DFT results

We ran DFT (r2SCAN) on FeCo$_{6}$Pd$_{2}$ (space group C2/m) and found that its density of states within about 0.4 eV of the Fermi level is 0.780 states/eV per atom, its spin polarisation near the Fermi level is -66.76 % and its largest spin moment on one atom is 3.070 μB.